{"formula": "fcc iridium(111) / fcc aluminum(111)", "case": "bottom-up, ≤ 1.9% lattice strain, aligned close-packed directions", "xc": "LAK + Landauer transport", "remark": "the same calculation in r2SCAN missed its lab check; an idealized interface", "resistance-area product [fΩ m²]": 0.946, "average reflection probability R for electrons incident from the lower Ir side [%]": 64.7, "mean probability of electron backscattering into the upper Al for incidence from that side [%]": 55.4, "area-normalized Landauer conductance [×10¹⁵ S/m²]": 0.6351}
{"formula": "Mo/Mo via interface, bcc (110) on both sides, with 3.6 F atoms/nm² at the interface", "case": "sequence from the lowest layer up, close-packed atomic rows parallel to each other", "xc": "PBEsol + Landauer transport", "remark": "the same calculation in r2SCAN missed its lab check on sharp joins of pure metals; an idealized interface", "resistance-area product [fΩ m²]": 0.370, "mean reflection coefficient for electrons [%]": 30.7, "area-normalized Landauer conductance [×10¹⁵ S/m²]": 0.8277}
{"formula": "the Σ67 (972)[-111] symmetric tilt grain boundary in bcc W", "xc": "PBEsol + spin-orbit coupling + Landauer transport", "remark": "the same calculation in r2SCAN missed its lab check", "resistance-area product [fΩ m²]": 1.42, "mean reflection coefficient for electrons [%]": 52.2, "area-normalized Landauer conductance [×10¹⁵ S/m²]": 0.3669}
{"formula": "fcc-Ir GB Σ17(334) (symmetric tilt about [1-10])", "xc": "r2SCAN + Landauer transport", "remark": "this method missed its lab check; may not be converged", "resistance-area product [fΩ m²]": 0.436, "mean reflection coefficient for electrons [%]": 45.5, "area-normalized Landauer conductance [×10¹⁵ S/m²]": 1.046}
{"formula": "asymmetric 33.6° grain boundary (-2 -13 5)/(-3 -3 2) (Σ33) in CsCl-type NiAl", "xc": "PBEsol + Landauer transport", "remark": "the same calculation in r2SCAN missed its lab check on pure metals' clean boundaries", "resistance-area product [fΩ m²]": 0.880, "mean reflection coefficient for electrons arriving from the (-2 -13 5) grain [%]": 46.5, "mean reflection coefficient for electrons arriving from the (-3 -3 2) grain [%]": 49.3, "area-normalized Landauer conductance [×10¹⁵ S/m²]": 0.5442}
{"formula": "asymmetric 48.2° grain boundary (5 -7 1)/(-1 -1 1) (Σ15) in fcc Cu", "xc": "PBEsol + Landauer transport", "remark": "the same calculation in r2SCAN missed its lab check", "resistance-area product [fΩ m²]": 0.229, "mean reflection coefficient for electrons arriving from the (5 -7 1) grain [%]": 22.3, "mean reflection coefficient for electrons arriving from the (-1 -1 1) grain [%]": 19.1, "area-normalized Landauer conductance [×10¹⁵ S/m²]": 0.9029}
{"formula": "the Σ3 (22-1)/(001)[1-10] asymmetric tilt grain boundary in fcc Al", "xc": "LAK + Landauer transport", "remark": "the same calculation in r2SCAN missed its lab check", "resistance-area product [fΩ m²]": 0.243, "mean reflection coefficient for electrons arriving from the (22-1) grain [%]": 22.7, "mean reflection coefficient for electrons arriving from the (001) grain [%]": 27.9, "area-normalized Landauer conductance [×10¹⁵ S/m²]": 1.041}
{"formula": "Ru(0001)/S/Ru(0001) sandwich (hcp Ru, 3.5 S atoms per nm²)", "case": "sequence from the lowest layer up, close-packed atomic rows parallel to each other", "xc": "LAK + Landauer transport", "remark": "the same calculation in r2SCAN missed its lab check on sharp joins of pure metals; an idealized interface", "resistance-area product [fΩ m²]": 0.376, "mean reflection coefficient for electrons [%]": 39.1, "area-normalized Landauer conductance [×10¹⁵ S/m²]": 1.040}